K6Na6BiSb3 (Cm) by WC (remark: doubtful: it includes the strain energy of another functional's geometry) → alloy formation enthalpy from the P3m1 parent compounds K3Na3Bi2 and K3Na3Sb2 -0.170 meV/atom